DFT results

RbCuO₂ in C2/c, no. 15 was studied in HSEsol, where its theoretical bandgap energy equals 3.0 eV.
The (100) surface plane of Pd₆Cu₂Ge in C2/m, no. 12 (film thickness 8.0 Å) was studied in r2SCAN, where its theoretical bandgap energy equals 0.0 eV.
D022 vanadium trialuminide was studied in r2SCAN, where its N(E) within ~0.2 eV of EF equals 0.209 states/eV per atom and its mean magnitude of the group velocity on the Fermi surface equals 2.051 10⁵ m/s.
The V_Co⁰ defect (14-fold site) in Fe₂Co₃Pt in P-3m1, no. 164 (supercell of 36 atoms) was studied in PBEsol, where its N(E) within ~0.4 eV of EF equals 0.968 states/eV per atom, its spin polarization near the Fermi level equals -44.50 %, its total spin magnetic moment of the cell equals 62.74 μB and its maximum atom-resolved spin moment equals 2.751 μB.
Pd3PtGe2 in C2/c was studied in PBEsol (remark: doubtful: it relaxed to a cell whose proportions differ from the given one's by over 8%), where its N(E) within ~0.4 eV of EF equals 0.200 states/eV per atom, its G_VRH equals 37.19 GPa, its polycrystalline Young's modulus (Hill) equals 104.3 GPa, its Poisson's ratio (Hill) equals 0.403, its speed of sound (longitudinal, polycrystalline) equals 4.383 km s⁻¹ and its polycrystalline shear wave velocity equals 1.770 km s⁻¹.
Within WC, LaCo4B4 in P42/n is found to have a N(E) within ~0.4 eV of EF of 0.562 states/eV per atom.
SrGaAlSe₄ in P4/nbm, no. 125 was studied in PET-OMat-S (machine-learned potential), where its B0 equals 26 GPa.
Ni3In in Pm-3m was studied in r2SCAN, where its N(E) within ~0.4 eV of EF equals 0.745 states/eV per atom, its spin polarization near the Fermi level equals -52.81 % and its maximum atom-resolved spin moment equals 0.345 μB.
Within v2-sregTM, the (110) surface plane of Pd₄P in I4₁/a, no. 88 (film thickness 7.2 Å) is found to have an E_vac − EF of 4.8 eV.
MgPb3S2SeTe in I4mm was studied in r2SCAN, where its ρ equals 6.752 g cm⁻³, its ⟨dNN⟩ equals 2.778 Å, its unit-cell parameter a equals 6.005 Å, its c lattice constant equals 25.00 Å, its average bond length from Pb to its 6 closest atoms equals 3.081 Å and its average bond length from Mg to its 6 closest atoms equals 3.004 Å.
The Cr_Sn defect (site 2 of 3) in Sn₃GeS₃Se₅ in P3m1, no. 156 (sublattice concentration 1/12) was studied in PBEsol (remark: doubtful: the moment doesn't fit the electron count, so bands are partly filled on this k-mesh), where its total spin magnetic moment of the cell equals 2.159 μB and its maximum atom-resolved spin moment equals 3.176 μB.
The V_Sb⁰ defect (site 1 of 3) in Sr₂AgCu₃Sb₄ in P-4m2, no. 115 (supercell of 30 atoms) was studied in r2SCAN, where its average outward relaxation of the first-neighbor shell around the defect equals 0.115 Å and its maximum displacement of a host atom from its unrelaxed position equals 0.162 Å.